Computed values

| crystal | space group | system | method | remark | ²⁷Al isotropic hyperfine coupling constant [MHz] | axial part b of the aluminum-27 hyperfine interaction (A∥ = A_iso + 2b) [MHz] |
|---|---|---|---|---|---|---|
| AlN | - | Ge(Al)–V(Al) center, charge 0, spin 1, about C1 symmetry, nucleus: Al with 4 N at 1.87 to 1.90 Å, 3.17 Å from the atom with the most spin | r2SCAN on HSE06 geometries | the isotropic part lacks core polarization | -13.6 | 0.35 |
| theta-Al2O3 | C2/m | V(Al)–H(i) center, charge -1, spin 1/2, on the Al site with 4 O at a mean 1.77 Å, about Cs symmetry, nucleus: Al with 4 O at 1.73 to 1.79 Å, 3.19 Å from the atom with the most spin | HSE06 | the isotropic part lacks core polarization | -0.43 | 0.60 |
| cubic diamond (C) | - | Al(C)–Be(C) center, charge +1, spin 1, about C3v symmetry, nucleus: Al with 1 Be at 1.94 Å and 6 C at 1.96 to 2.14 Å, part of the defect, 1.96 Å from the atom with the most spin | DD-PBE0 on HSE06 geometries | the isotropic part lacks core polarization | -61.2 | -4.74 |